Simulation summary

crystal, space group, method, result
Tl4SBrF, "P2_1/m, monoclinic", r²SCAN+rVV10, "electrons per atom (filled shells, Tl 6s) 1.7; band centre from the valence band top (filled shells, Tl 6s) -4.47 eV; electrons per atom (filled shells, Tl 6p) 0.8; band centre from the valence band top (filled shells, Tl 6p) -3.37 eV; electrons per atom (filled shells, S 3p) 4.6; band centre from the valence band top (filled shells, S 3p) -1.71 eV"
NiYLa, "P2_1/m, monoclinic", r²SCAN, "electrons per atom (filled shells, La 5d) 2.6; band centre from the Fermi level (filled shells, La 5d) -1.54 eV; electrons per atom (filled shells, La 4f) 0.2; band centre from the Fermi level (filled shells, La 4f) -1.39 eV; electrons per atom (filled shells, Y 4d) 1.9; band centre from the Fermi level (filled shells, Y 4d) -1.47 eV"
C15H10BF2N3O2, "P-1, triclinic", r²SCAN+rVV10, "electrons per atom (filled shells, C 2p) 2.8; band centre from the valence band top (filled shells, C 2p) -4.97 eV; electrons per atom (filled shells, H 1s) 0.7; band centre from the valence band top (filled shells, H 1s) -6.33 eV; electrons per atom (filled shells, B 2p) 1.1; band centre from the valence band top (filled shells, B 2p) -6.85 eV"
Sn3Pd4LaSr2, "P-4m2, tetragonal", r²SCAN, "electrons per atom (filled shells, La 5d) 2.3; band centre from the Fermi level (filled shells, La 5d) -2.39 eV; electrons per atom (filled shells, La 4f) 0.2; band centre from the Fermi level (filled shells, La 4f) -2.32 eV; electrons per atom (filled shells, Pd 4d) 9.4; band centre from the Fermi level (filled shells, Pd 4d) -3.25 eV"
CoCrP2, "P2_1/m, monoclinic", r²SCAN, "electrons per atom (filled shells, Cr 3d) 5.1; band centre from the Fermi level (filled shells, Cr 3d) -2.55 eV; electrons per atom (filled shells, Co 3d) 7.9; band centre from the Fermi level (filled shells, Co 3d) -2.53 eV; electrons per atom (filled shells, P 3p) 3.7; band centre from the Fermi level (filled shells, P 3p) -4.48 eV"
UMnBa3S6, "R-3c, rhombohedral", r²SCAN+rVV10, "electrons per atom (filled shells, Ba 5p) 6.0; band centre from the valence band top (filled shells, Ba 5p) -13.06 eV; electrons per atom (filled shells, Mn 3d) 5.3; band centre from the valence band top (filled shells, Mn 3d) -2.96 eV; electrons per atom (filled shells, U 6d) 2.5; electrons per atom (filled shells, U 5f) 2.9"
NiPt2, Pnma, r²SCAN, "electrons per atom (filled shells, Ni 3d) 8.7; band centre from the Fermi level (filled shells, Ni 3d) -2.24 eV; electrons per atom (filled shells, Pt 5d) 9.0; band centre from the Fermi level (filled shells, Pt 5d) -3.54 eV"
Ca2La2MgTi3O12, P1, r²SCAN, "electrons per atom (filled shells, O 2p) 5.0; band centre from the valence band top (filled shells, O 2p) -1.94 eV"